Simulation summary

Calculations on In₃GaAl₂N₆ (P3m1, no. 156) with PET-OMAD-S (machine-learned potential) (remark: without LO-TO splitting) yield a highest optical phonon frequency at Γ of 765 cm-1. Calculations on MgCd3SeTe3 (Pm) with MACE-MPA-0 (machine-learned potential) (remark: without LO-TO splitting) yield a highest optical phonon frequency at Γ of 243 cm-1. With MACE-MPA-0 (machine-learned potential), we obtain for HfScAg₈ (P4/m, no. 83) (remark: without LO-TO splitting) a highest optical phonon frequency at Γ of 179 cm-1. Calculations on B19 TiPd (Pmma) (+3.38% shear strain between [001] and [100]) with SevenNet-l3i5 (machine-learned potential) (remark: without LO-TO splitting) yield a highest optical phonon frequency at Γ of 197 cm-1.